| crystal | space group | system | method | remark | result |
|---|---|---|---|---|---|
| H–N bond breaking in NH* to yield H* and N* on Si-terminated IrSi(011) (crystal axes b < a < c) | - | - | harmonic transition-state theory on rev-vdW-DF2 | this method missed its lab check on barriers | decadic logarithm of the forward rate coefficient in s⁻¹ at 200 °C -1.3; decadic logarithm of the forward rate coefficient in s⁻¹ at 300 °C 1.2; decadic logarithm of the forward rate coefficient in s⁻¹ at 400 °C 3.0; log10 of the reverse reaction rate per site in s⁻¹ at unit coverages and 300 °C 6.3 |
| gaseous Mg(iPr-amd)2 | - | iPr-amd: N,N'-diisopropylacetamidinato | PBE0-D3(BJ) | - | Mg-N bond length (central atom to ligand) 2.048 angstrom; central Mg atomic charge from intrinsic atomic orbitals 1.56 e; Q$_{Bader}$ of the central Mg 1.72 e |
| gas-phase dissociation InCl2(NEtMe) → InCl(NEtMe) + Cl | - | - | r²SCAN-D4//ωB97X-D3(BJ) | not checked against measurements | bond dissociation energy D_0 3.59 eV |
| amorphous multicomponent oxide with In, Ga and Zn cations in a mole ratio of 2:2:1 | - | In atom (bonded to 5 O at 2.11 to 2.30 Å), defect-free, quenched sample 8 | r2SCAN | such values missed their lab check, which had only other elements; a learned potential made the glass | quadrupole coupling constant C_Q of ¹¹⁵In 263 MHz; η$_Q$ 0.78 |
| gas-phase ion-pair formation e⁻ + tBuOH → OtBu⁺ (rearranged) + H⁻ + e⁻ | - | parent molecule: tert-butanol | CCSD(T)//ωB97X-D3(BJ) | not checked against measurements | thermochemical threshold E$_{th}$(0 K) 9.73 eV |
| elementary step NH$_3$(ads) + O(ads) → NH$_2$(ads) + OH(ads) on θ-CuAl$_2$(001) with Al termination | - | - | r²SCAN+rVV10//rev-vdW-DF2 | the same calculation in rev-vdW-DF2 missed its lab check | E$_a$ relative to separately adsorbed reactants 0.80 eV |
| pristine W(110) | - | reaction Hf(OtBu)4 → C16H35HfO4* + H* (by C-H scission; Hf(OtBu)4 = tetrakis(tert-butoxo)hafnium), 1.48 nm² cell | r²SCAN+rVV10 | this method missed its lab check on barriers | activation barrier from the adsorbed state 0.48 eV; ΔE$_{TS}$ (vs. separated reactants) -2.91 eV |
| RuAl | No. 221 | in tension along [211], other stresses relaxed | RPBE | - | true stress σ at a tensile strain of 1% 2.60 GPa; true stress σ at a tensile strain of 2.5% 6.16 GPa; true stress σ at a tensile strain of 5% 11.3 GPa; true stress σ at a tensile strain of 7.5% 15.3 GPa; true stress σ at a tensile strain of 10% 18.5 GPa; true stress σ at a tensile strain of 12.5% 20.9 GPa |
| the gas-phase abstraction VOCl3 + H → VOCl2 + HCl | - | - | CCSD(T)//ωB97X-D3(BJ) | the same calculation in ωB97M-V missed its lab check on activation energies; a lower saddle may exist; its basis overbinds saddles with such heavy atoms, so the barrier is probably too low | activation enthalpy at 298 K relative to the separated reactants on the doublet surface 22.7 kJ/mol |
| α-cristobalite SiO$_2$(101) surface with 4.9 single silanol groups per nm² | - | O atom (bonded to O and Si of the surface) of adsorbed atomic O, coverage 0.61 per nm² | r²SCAN+rVV10 | at best metastable, as a reacted form is lower; a bond of the surface opens | d(O_ads–O_surf) 1.49 angstrom; O–Si bond length to the surface 1.66 angstrom; vertical distance above the highest heavy atom of the adsorbate-free surface -1.0 angstrom |
| α-In2Se3-type monolayer of In2Se3 at the transition state of uniform reversal with its dipole like the polar form's | - | the polar form is taken with its fourfold metal below and sixfold above, in an applied vertical field D/ε0, positive upward, atoms held fixed | LDA | not checked against measurements | energy at -2 V/nm minus that of the polar form in the same field 42.59 meV per 5-atom cell; energy at -1 V/nm minus that of the polar form in the same field 40.17 meV per 5-atom cell; energy at -0.4 V/nm minus that of the polar form in the same field 38.76 meV per 5-atom cell; energy at 0 V/nm minus that of the polar form in the same field 37.84 meV per 5-atom cell; energy at 0.4 V/nm minus that of the polar form in the same field 36.94 meV per 5-atom cell; energy at 1 V/nm minus that of the polar form in the same field 35.61 meV per 5-atom cell |
| strontium-doped ZnO, hexagonal BN-like polymorph with planarity enforced, 8.33% cation-site doping | - | stress-free, one quasi-random Zn44Sr4O48 cell | r²SCAN+rVV10 | - | volume per cation 23.65 Å3; axial ratio c/a 1.309 |
| gas-phase reaction SeMe(nPr) → SeMe + nPr | - | - | a collision-limit estimate on ωB97M(2)//PBE0-D3(BJ) | not checked against measurements | upper limit of log10 k∞ (k∞ in s⁻¹) at 200 °C -10.1; upper limit of log10 k∞ (k∞ in s⁻¹) at 300 °C -5.0; upper limit of log10 k∞ (k∞ in s⁻¹) at 400 °C -1.4 |
| AlN(0001), with NH2 on three in four of the top Al atoms and NH3 on the rest | - | surface N atom (bonded to 2 H and Al, and to Al of the adsorbate; donating an H bond to N; level with the adsorbate-free surface's top heavy atom; one of 3 alike) beside intact adsorbed AlCl3, coverage 1.00 per nm² | HSE06 ΔSCF on r²SCAN+rVV10 geometries | its lab check passed, but had no case like this; the slab has an unscreened polarization field; the slab's own field lowers the top's lines by roughly 0.55 eV against the substrate's | BE(N 1s) relative to E$_{vac}$ of the surface prior to adsorption (single-line experimental calibration) 401.95 eV; E$_B$(N 1s) − E$_B$(substrate N 1s) 1.19 eV |
| two-atom system of uncharged Ni and Au in free space | - | lowest electronic state found | scalar-relativistic r²SCAN | - | energy gap between the two lowest electronic configurations found at 0.35 Å 0.16 eV; energy gap between the two lowest electronic configurations found at 0.4 Å 0.08 eV; energy gap between the two lowest electronic configurations found at 0.45 Å 0.75 eV; energy gap between the two lowest electronic configurations found at 1.1 Å 0.89 eV; energy gap between the two lowest electronic configurations found at 1.2 Å 0.92 eV; energy gap between the two lowest electronic configurations found at 1.3 Å 0.48 eV |
| intermediate in the aqueous cleavage of the Si-O bond of SiH(OSiH3)2-OSiH3 (a cluster model of hydrogen silsesquioxane) by water (helped by H3PO4) | - | 3 further explicit waters, etchant at 1 mol/L, associative path; at this point: adduct | ωB97M-V/SMD//B3LYP-D4 | - | WBI(Si–O_leaving) 0.68; net atomic charge of the silicon centre from intrinsic atomic orbitals 1.61 e; IAO charge q(O) of the leaving atom -0.99 e |
| freestanding (100)-oriented ZrO$_2$ thin film 8 cation layers thick, cut from the ferroelectric orthorhombic Pca2_1 phase | - | polar axis c, with 2 H2O taken up on each face per 26 Å² cell | r²SCAN on r²SCAN+rVV10 geometries | not checked against measurements | E$_{rel}$ w.r.t. monoclinic P21/c bulk and H$_2$O(g) at 0 K 23.3 meV per cation; polymorph energy of the bulk from which the slab was cut, measured from the monoclinic (P21/c) bulk 50.0 meV per cation |
| sixth intermediate in the aqueous cleavage of the Si-N bond of SiH(NH2)2-NHSiH3 (a cluster model of hydrogen-rich nitride or polysilazane) by water (helped by H3PO4) | - | 3 further explicit waters, etchant at 1 mol/L, associative path; at this point: adduct | ωB97M-V/SMD//B3LYP-D4 | - | WBI(Si–N_leaving) 0.46; net atomic charge of the silicon centre from intrinsic atomic orbitals 1.53 e; IAO charge q(N) of the leaving atom -0.94 e; new-bond Si–O Wiberg index 0.80 |
| HfO$_2$/SiO$_2$ on strained Si$_{0.75}$Ge$_{0.25}$(001) with the in-plane lattice constant of Si | - | O atom (bonded to 1 Si at 1.61 Å and 1 Sb at 1.96 Å with an angle of 151°; bonded to the added Sb; 0.1 Å into the amorphous SiO2 from the Si0.75Ge0.25/SiO2 interface at the channel's lower face) at a Si dangling bond (backed by two Ge and one O) with Sb in place of the Si (charge 0; at the Si0.75Ge0.25/SiO2 interface at the channel's lower face) in a stack | HSE06 ΔSCF | atoms' shifts narrowly missed their lab check; one small model of the interface; the alloy is an ordered stand-in | O 1s core-level shift relative to the mean binding energy inside the defect-free amorphous SiO$_2$ on the channel's upper face -2.04 eV |
| gaseous Mo(OMe)4⁺ | - | doublet, cation of: tetramethoxomolybdenum | ωB97X-D3(BJ) | - | minimum Mo–O distance between central atom and ligand 1.805 angstrom; longest Mo(center)–O(ligand) distance 1.827 angstrom; smallest oxygen–molybdenum–oxygen angle 103 °; largest oxygen–molybdenum–oxygen bond angle 114 ° |
| gaseous BBr⁺ | - | doublet, cation of: boron monobromide | ωB97X-D3(BJ) | - | boron–bromine distance 1.748 angstrom |
| interstitial O$_2$ molecule in amorphous In-Ga-Zn oxide (In:Ga:Zn = 2:3:1) | - | at a site beside a void where it rests at charge 0 as a triplet O2 molecule, with O bonded to no metal, and O bonded to no metal | HSE06 | a learned potential made the glass; not checked against measurements, and a related check on crystals missed; one site in one model; includes a lasting rearrangement of the glass | (0/2−) defect level below the bottom of the conduction band 0.86 eV; (−/2−) defect level below the bottom of the conduction band 0.88 eV |
| zinc-blende SiGe | F-43m | vacancy of Ge next to a vacancy of Si, an ordered alloy, charge +1, spin 1/2, about Cs symmetry, nucleus: Si with 3 Ge at 2.39 to 2.40 Å, with the most spin | HSE06 | - | net unpaired spin inside the atomic Voronoi polyhedron 0.459 electrons; PAW-sphere s spin population of the atom 0.033 electrons; net p-electron spin within the atom's projector augmented-wave sphere 0.147 electrons; d-projected spin magnetization within the atom's PAW sphere -0.001 electrons |
| (Mg, H) co-doped anatase TiO$_2$ (1 Mg_Ti + 2 H_i in 16 f.u.) | - | lowest arrangement found, stress-free, space group P1, the ideal anatase cell's axes a ≤ b | PBEsol | the same calculation in PBEsol on the r2SCAN+rVV10 structure missed its lab check | a-axis high-frequency permittivity ε$_∞$ 6.47; high-frequency relative permittivity ε$_∞$ in the b direction 6.49; high-frequency dielectric constant along c 5.84 |
| Si(100)-(2×1), with one H on each dimer atom, after replacing 0.8 H per nm² by Br | - | reaction H(surface) + 1/2 Br2(g) → Br(surface) + 1/2 H2(g), 1.18 nm² cell | HSE06//r²SCAN+rVV10 | r2SCAN+rVV10 missed its lab check on metals | cumulative average reaction energy up to this coverage, starting from zero -1.26 eV |
| CaF$_2$ | No. 225 | gallium dopant on a calcium site (Ga$_{Ca}$) | r2SCAN | - | number of singly occupied orbitals in the +1 charge state 0.0; number of singly occupied orbitals in the -1 charge state 0.0; number of singly occupied orbitals in the -3 charge state 0.0; number of singly occupied orbitals in the -4 charge state 1 |
| low-density a-InGaZnO$_4$ (ρ = 4.75 g/cm³) | - | O atom (bonded to 3 In; 3.39 Å from the defect) at an O vacancy (charge 0; the missing O was bonded to 3 In; nearest metals In at 1.8 Å, In at 1.9 Å, In at 2.3 Å, Ga at 3.2 Å and Zn at 3.6 Å) | HSE06 on r²SCAN geometries | such values missed their lab check; a learned potential made the glass | ¹⁷O NMR quadrupolar coupling parameter C_Q 5.85 MHz |
| disordered RuO2 layer on Ru(0001), with 3.8 OH per nm² (a model of ruthenium's native oxide) | - | reaction O-[C3H9Si]* + Hf(NMe2)4 → O-Hf(NMe2)3* + [C3H9Si]NMe2 (Hf(NMe2)4 = tetrakis(dimethylamido)hafnium) at a full inhibitor layer of (dimethylamino)trimethylsilane (bound by SiMe3(NMe2) + H* → SiC3H9* + C2H7N; 2.5 per nm²), 1.57 nm² cell, gas at 10 Pa | transition-state theory on optB88-vdW//r²SCAN+rVV10 | not checked against measurements; a structure isn't fully relaxed; an upper limit; from a constrained structure, not a true saddle; its electronic state is in doubt; one patch of a glass that a learned potential made; the final products' energy is unknown; the true top may be higher; with estimated vibrations | common logarithm of the net per-site reaction rate in s⁻¹ at 150 °C, competition from other reactions ignored -24.8; common logarithm of the net per-site reaction rate in s⁻¹ at 250 °C, competition from other reactions ignored -21.1; common logarithm of the net per-site reaction rate in s⁻¹ at 350 °C, competition from other reactions ignored -18.5 |
| 4H-SiC | P63mc | Li on Si's site, 4H polytype, quasi-cubic (k) Si site, charge -3, no free-carrier scattering, 1e20 defects/cm³, 300 K, relaxation-time approximation | r²SCAN + T-matrix and Boltzmann transport | this method missed its lab check on dopants that give free carriers; the defect's scattering is probably a little low | phonon frequency at 50% cumulative lattice thermal conductivity 3.9 THz; phonon mean free path at 50% cumulative thermal conductivity 900 nm |
| Al$_7$BN$_8$ | No. 8 | titanium dopant on a boron site (Ti$_{B}$), an ordered alloy | r²SCAN with HSE06 band edges | this method missed its lab check on levels | zero-phonon line (ZPL) for hole capture at q = 0 3.44 eV; relaxation energy for hole capture in charge state 0 0.85 eV; average phonon energy for hole capture in charge state 0 82 meV; lower bound on the Huang–Rhys factor S for hole capture in charge state 0 10.4; classical barrier for nonradiative hole capture in charge state 0 1.97 eV; PL FWHM (300 K, hole capture, initial charge 0) 0.65 eV |
| amorphous multicomponent oxide with In, Ga and Zn cations in a mole ratio of 1:2:1 | - | O atom (bonded to 2 In, 1 Ga and 1 Zn at 2.00 to 2.12 Å), defect-free, quenched sample 2 | r2SCAN | such values missed their lab check; a learned potential made the glass | ¹⁷O NMR quadrupolar coupling parameter C_Q -2.65 MHz; η$_Q$ 0.73 |
| Al–ligand bond scission on Al-terminated Al$_3$Ti(110) (Al(N(CH$_3$)$_2$)(CH$_3$)* → Al(CH$_3$)* + N(CH$_3$)$_2$*) | - | - | rev-vdW-DF2 | - | breaking Al-N bond distance at the TS 3.08 angstrom; magnitude of the imaginary frequency at the transition state in the rigid-slab approximation 116 cm^-1; Bader charge on the adsorbate in the transition state (net) -0.80 e; zero-point energy contribution to the forward activation barrier -0.04 eV |